First-principles data

Within r2SCAN meta-GGA, K₄TcO₄ (C2/m) is found to have a volume per atom of 19.2 Å3/atom.